Simulation summary

We ran NEVPT2 on cubic MgTe in No. 216 and found that its Co²⁺ ⁴T_1(F) absorption band energy is 0.65 eV and its Co²⁺ ⁴T_1(P) band position is 2.25 eV.

We ran r2SCAN meta-GGA on the (331) surface of FePd6Bi in Fm-3m and found that its surface energy σ is 1.41 J/m².